Calculated properties

Q: What does r2SCAN give for a Hf(10-10) slab (P6$_3$/mmc, no. 194) (16.6 Å thick slab, relaxed (1×1) surface cell, cleaved between planes 1.84 Å apart, topmost Hf atom) (remark: r2SCAN probably overstates the clean faces' magnetism)?
A: The outward displacement from the bulk site is -0.10 Å, the lateral displacement from the bulk site is 0.00 Å, the Bader charge is -0.16 e, the shortest Hf-Hf distance is 3.107 Å and the atomic magnetic moment is 0.26 μB.

Task: estimate the HSE06 on r2SCAN geometries result for an O atom (bonded to 4 In; 3.78 Å from the defect) at an O vacancy (charge 0; the missing O was bonded to 2 In and 2 Zn; nearest metals In at 1.9 Å, In at 1.9 Å, Zn at 2.2 Å, Zn at 2.3 Å and Ga at 3.4 Å) in amorphous phase of InGaZnO$_4$ (3 K/ps quench) (remark: such values missed their lab check; a learned potential made the glass).
Answer: quadrupole coupling C_Q of ¹⁷O 1.55 MHz

Q: What does r2SCAN with HSE06 band edges give for Fe incorporated on the Ta sublattice in Aurivillius-phase SrBi$_2$Ta$_2$O$_9$ (Cmc2$_1$, no. 36) (remark: a charge may not be stable; this method missed its lab check on levels)?
A: The zero phonon line (electron capture at charge -1) is 2.23 eV, the relaxation energy (electron capture at charge -1) is 1.42 eV, the mean phonon energy (electron capture at charge -1) is 70 meV, the lower bound on the Huang Rhys factor (electron capture at charge -1) is 20.3, the classical barrier to nonradiative capture (electron capture at charge -1) is 0.12 eV and the emission width at 300 K (electron capture at charge -1) is 0.79 eV.

Q: What does PBEsol give for KTaO$_3$ perovskite ((110)-oriented film under -2% biaxial strain, Amm2 phase, pseudocubic axes with a ≤ b) (remark: the same calculation in r2SCAN+rVV10 missed its lab check; functionals disagree on whether it's polar; the cell is polar, so this may be a frozen ferroelectric's response; r2SCAN+rVV10 missed a lab check of how strain shifts anatase's soft mode; the soft mode is very sensitive to the pseudopotentials)?
A: The soft-mode frequency along a is 33 cm-1, the soft-mode frequency along b is 33 cm-1, the soft-mode frequency along c is 165 cm-1, the soft-mode share of the ionic permittivity along a is 0.81, the soft-mode share of the ionic permittivity along b is 0.81 and the soft-mode share of the ionic permittivity along c is 0.42.

Task: estimate the r2SCAN+rVV10 result for the removal of one surface atom as H2O(g) on previously adsorbate-free (110) face of rutile-structure GeO$_2$ loaded with 5.6 HCl per square nanometer (1.07 nm² supercell) (remark: not checked against measurements; an upper bound; sensitive to the slab's thickness).
Answer: removal energy (at the easiest site found, with any ligands taken from the surface) 1.01 eV

Task: estimate the HISS result for an Al vacancy near the interface of pseudomorphic Al0.5Ga0.5N on GaN(0001) (1.0 Å into the Al0.5Ga0.5N from interface 2, the N face, (000-1), of GaN against Al0.5Ga0.5N, at a site bonded to 4 N) (remark: one site in one model; a metastable level in HSE06; the defect moves or rebonds away from this site; not converged with the cell's size; the same calculation in HSE06 missed its lab check).
Answer: transition level above valence band of GaN (+3/+2) 1.29 eV

Task: estimate the HISS result for a Si dangling bond backed by three C near the nitrided SiO$_2$/4H-SiC interface on the polar faces (0.7 Å into the 4H-SiC from interface 1, the Si face, (0001), of 4H-SiC against nitrided SiO2, total charge 0, reaction: Si-F + H2O → Si-OH + HF) (remark: one path at one site in one model; an end point may not be fully relaxed; not checked against measurements).
Answer: reverse barrier 1.58 eV

Q: What does HISS give for V_O with 2 added H near the a-ZrO$_2$/a-SiO$_2$ interface (0.3 Å from interface 1 on the amorphous ZrO$_2$ side) (remark: one site in one model; not checked against measurements)?
A: The binding energy (positive if bound) relative to 2 free H atoms (charge +1 before and after) is 4.47 eV, the binding energy (positive if bound) relative to 2 free H atoms (charge 0 before and after) is 5.30 eV, the binding energy (positive if bound) relative to 2 free H atoms (charge -1 before and after) is 5.41 eV, the binding energy (positive if bound) relative to 2 free H atoms (charge -2 before and after) is 5.86 eV and the binding energy (positive if bound) relative to 2 free H atoms (Fermi level at the CBM of amorphous ZrO2) is 5.86 eV.